melt-quenched amorphous InGaZnO$_4$ (quench rate 3 K/ps), O atom (neighbours Zn at 1.94 Å (which has 5 O), Zn at 2.01 Å (4 O), In at 2.13 Å (5 O), Zn at 2.14 Å (4 O); 2.44 Å from the defect) at interstitial H (charge -1; as H on metal; nearest metals Zn at 1.6 Å, Zn at 1.7 Å, Ga at 2.7 Å, In at 2.9 Å and In at 3.3 Å); HSE06 on r2SCAN geometries (remark: such values missed their lab check; a learned potential made the glass; usually not the lowest form at this charge; the sign means little, as η is near 1); NQCC C_Q for ¹⁷O: -3.20 MHz; asymmetry η$_Q$ of the quadrupole coupling tensor: 0.92